Calculated properties

Compound & Space group & Case & Method & Computed band gap [eV] & experiment \\
\hline
SrRhCoAs$_2$ & I$\bar{4}$m2 & - & HSE & 0.0 & - \\
LiAlS$_2$ & R$\bar{3}$m & - & HSE & 2.9 & - \\
MgYPdAg & R3m & on the lattice of MgLaPdAg & HSE & 0.0 & - \\
Ca$_2$RhAgGa & Imm2 & cell parameters taken from Ca$_2$RhCuGa & GAM & 0.0 & - \\
Mg2Zn3S4Te & R3m & - & LDA & 0.0 & - \\
SrWO$_4$ & I4$_1$/a & cell parameters taken from BaWO$_4$ & DD-PBE0 & 7.6 & - \\
Sn$_3$S$_5$Se & P31m & +1.5% equibiaxial strain in (0001), other strain components zero & rVV10 & 0.7 & - \\
Ba$_3$Ca & P$\bar{6}$m2 & - & HISS & 0.0 & - \\
Cd$_3$S$_2$Se & Cmc2$_1$ & - & HSE & 2.0 & - \\
LiBSiO$_4$ & I$\bar{4}$ & - & DD-RSH-CAM & 11.2 & - \\
V$_3$Ni & Pm$\bar{3}$n & - & MS-B86bl & 0.0 & band gap = 0 eV (A15, a metal, no gap) \\
NaScTiPbO$_6$ & R3 & - & LDA & 2.5 & - \\